DFT results

Q: What does MACE-MPA-0 (machine-learned potential) give for Li4TaBiV2O12 (R3) (+1.6% biaxial strain in the (0001) plane)?
A: The E_strain is 3.218 meV/atom and the average in-plane normal stress (+ tensile, − compressive) is 2.963 GPa.

Q: What does PBE give for rhombohedral BaTiO₃ (R3m, #160) (biaxially strained by +1% in the (0001) plane)?
A: The E_strain is 1.991 meV/atom and the average in-plane normal stress (+ tensile, − compressive) is 2.609 GPa.

Q: What does PBE give for Ga4AsPSb2 (P-4m2) (+1.12% shear strain between [110] and [001])?
A: The E_strain is 0.420 meV/atom and the shearing stress (τ) is 0.461 GPa.

Task: estimate the PBE result for Ca₂NH (P3̄m1, #164) ([112̄0]–[11̄00] shear strain: +3%).
Answer: E_strain 2.027 meV/atom and shearing stress (τ) 1.308 GPa

Task: estimate the r2SCAN+D3(BJ)-ATM result for TaMo₂N₃ (P6̄m2, #187) (under uniaxial strain of +2% in the [0001] direction) (remark: doubtful).
Answer: E_strain 8.829 meV/atom

Task: estimate the MACE-MPA-0 (machine-learned potential) result for Sn₃Ge₅C₂ (Imm2, #44) (biaxially strained by +1.5% in the (001) plane).
Answer: E_strain 1.957 meV/atom and average in-plane normal stress (+ tensile, − compressive) 0.988 GPa

Task: estimate the PBE result for Cd₂SSe (R3̄m, #166) (biaxially strained by +1.6% in the (0001) plane).
Answer: E_strain 3.724 meV/atom and average in-plane normal stress (+ tensile, − compressive) 1.645 GPa

Task: estimate the PET-OMat-S (machine-learned potential) result for cubic perovskite BaZrO₃ (under uniaxial strain of +1% in the [111] direction, other dimensions fixed).
Answer: E_strain 1.257 meV/atom and uniaxial normal stress (compression negative) 2.586 GPa